Simulation summary

Compound, System, Method, Remark, Result
SiHI3 adsorbed on CsCl-type RuSi(110) with Ru/Si termination, -, detailed balance with unit sticking on r2SCAN+rVV10//rev-vdW-DF2, the same calculation in rev-vdW-DF2 missed its lab check on binding energies, log10(kd/s⁻¹) for desorption at 200 °C 4.8; log10(kd/s⁻¹) for desorption at 300 °C 7.0; log10(kd/s⁻¹) for desorption at 400 °C 8.4
gas-phase dissociative ionization e⁻ + BMe2(CH2tBu) → BMe2⁺ + CH2tBu + 2 e⁻, -, PBE0-D3(BJ)//ωB97X-D3(BJ), not checked against measurements, 0 K thermochemical threshold energy 10.16 eV
cyclo[C(CH2CH3)(SiH2)CHCHCHCH](a) → cyclo[C(CH2CH3)(SiH)CHCHCHCH](a) + H(a) step on a CoSi2(111) slab with Si termination, -, harmonic transition-state theory on RPBE//rev-vdW-DF2, -, log10 kf(200 °C) in s⁻¹ 13.0; log10 kf(300 °C) in s⁻¹ 13.1; log10 kf(400 °C) in s⁻¹ 13.1; base-10 logarithm of the per-site reverse rate constant in s⁻¹ at 300 °C and unit coverages 5.8
fcc Cu Σ11 (113)[1-10] symmetric tilt grain boundary containing Co solute, one solute atom per 0.85 nm², GGA-PBEsol, only its sign in r2SCAN was checked against measurements, "Rice-Wang change in work of separation per solute atom, solute at its most stable site on either fracture surface (negative if embrittling) -0.05 eV"